DFT results

We ran r2SCAN on V3Ti4(11-20) surface (space group R-3m) and found that its surface formation energy is 2.03 J/m^2.
When Y4BaSi5O17(001) surface (space group P21/m) is calculated with r2SCAN, the surface formation energy is 1.26 J/m^2.
When Zr5Si3(301) surface (space group I4/mcm) is calculated with r2SCAN, the surface formation energy is 1.95 J/m^2.
We ran r2SCAN on the (001) surface of Sr5Ti5O13 (space group P-1) and found that its surface formation energy is 1.12 J/m^2.
We ran r2SCAN on ordered Sc0.25Al0.75N(210) surface (space group Pmn21) and found that its surface formation energy is 2.04 J/m^2.
When V6TiGe(201) surface (space group Pm-3) is calculated with r2SCAN, the surface formation energy is 2.56 J/m^2.
We ran r2SCAN on ordered IrBr0.5Cl2.5(101) surface (space group Cm) (remark: may be polar) and found that its surface formation energy is 0.41 J/m^2.
We ran r2SCAN on ternary skutterudite Ge3Ir2Se3(10-14) surface and found that its surface formation energy is 1.16 J/m^2.